1. Ge3Si3N8 (space group No. 5): DFT-PBEsol electron effective mass 0.37 m0